Calculated properties

With a mean-field microkinetic model on rev-vdW-DF2 (worse than guessing on published processes), we obtain for thermal atomic layer deposition of Ir by sequential exposure of Ir(100) to (η⁵-C₅H₅)Ir(C₂H₄)₂ and H₂O (doses: 10 Pa for 2 s then 100 Pa for 10 s, with 5 s purges) (remark: this model missed its lab check; the model has no sink for the precursor's carbon, so any that stays limits growth; no growth of Ir, with solid C favoured; that may be false, as this functional puts deposition too far uphill) a net growth per cycle (GPC) of Ir at 100 °C of 0.00 atoms/nm² and a net growth per cycle (GPC) of Ir at 200 °C of 0.00 atoms/nm².